hexagonal BaBe$_{3}$O$_{4}$ (P$\bar{6}$2c, #190), $\mathrm{V_{Be}}^{0}$ defect (4-fold site), pure-element reservoirs, 64-atom supercell
functional: PBE+D3(BJ)
remark: doubtful: it includes the strain energy of another functional's geometry
formation energy: 8.0 eV